compound & case & functional & remark & vacuum work function [eV] \\
\hline
SnBiSbSe4 & Ge substituting for Bi in a sheet, 1 in 4 & PBE & doubtful & 5.42 \\